First-principles data

C$_4$H$_8$CdF$_4$MoN$_2$O$_4$ (P3$_2$21) was studied in r2SCAN+rVV10, where its calculated least direct gap equals 3.19 eV.

CaBi$_2$O$_4$ (C2/m) was studied in GW (G0W0 from r2SCAN), where its calculated least direct gap equals 3.55 eV, its quasiparticle weight at valence top equals 0.77, its quasiparticle weight at conduction bottom equals 0.83, its calculated band gap with spin-orbit coupling equals 3.17 eV and its calculated least direct gap with spin-orbit coupling equals 3.49 eV.

ReTcS$_4$ (P$\bar{1}$) was studied in HSE06, where its calculated least direct gap equals 1.60 eV, its calculated band gap with spin-orbit coupling equals 1.51 eV and its calculated least direct gap with spin-orbit coupling equals 1.55 eV.

Within HSE06, Nd$_4$N$_2$S$_3$ (C2/m) (remark: 4f levels left out) is found to have a calculated least direct gap of 2.10 eV.